DFT results

crystal & symmetry & method & remark & result \\
\hline
Nd$_{6}$O$_{8}$(O$_{2}$) & C2/m & DFT-HSE06 & 4f levels left out & calculated minimum direct energy gap 5.43 eV \\
NaSrP & P$\bar{6}$2m & DFT-HSE06 & - & calculated minimum direct energy gap 2.00 eV; mass density 3.10 g cm⁻³; ΔE vs. competing phases -74 meV per atom \\
RaAcCuSe$_{3}$ & Cmcm & DFT-HSE06 & - & calculated minimum direct energy gap 2.54 eV; mass density 6.81 g cm⁻³; ΔE vs. competing phases 16 meV per atom \\
K$_{2}$OsTaO$_{6}$ & Fm$\bar{3}$m & DFT-r2SCAN & - & calculated minimum direct energy gap 0.76 eV \\